First-principles data

Crystal & System & Functional & Remark & Segregation energy from substitutional solution in bulk iridium (negative when the solute is bound) [eV] \\
\hline
Mn at the Σ9 (221)[1-10] symmetric tilt grain boundary in fcc Ir & substituting for Ir 3.7 Å from the boundary plane, one solute atom per 0.89 nm² & r²SCAN & this method missed its lab check & -0.15 \\